Computed values

crystal & symmetry & method & electronic permittivity & lowest optical vibration at Γ [cm⁻¹] & highest vibration at Γ, with the longitudinal shift [cm⁻¹] \\
\hline
Sr2SiS4 & P2_1/m, #11 & HSE06 & 4.25 & -42 & 583 \\